{"formula": "Pt(CH₃)₂(CO)₂/SiHCl₃/H₂ thermal ALD process for PtSi on Si-terminated PtSi(011) (b < a < c)", "case": "doses: 10 Pa for 2 s then 100 Pa for 10 s then 100 Pa for 10 s, with 5 s purges", "xc": "a mean-field microkinetic model on optB88-vdW//rev-vdW-DF2 (worse than guessing on published processes)", "remark": "this model missed its lab check; growth from the precursor alone may be false; the model has no sink for the precursor's carbon, so any that stays limits growth; saturation is unsure, as dense layers rebuild the surface; no growth of PtSi, with solid C favoured; that may be false, as this functional puts deposition too far uphill", "net Pt atom uptake per ALD cycle at 100 °C [atoms/nm²]": 0.00, "net Si atom uptake per ALD cycle at 100 °C [atoms/nm²]": 0.00}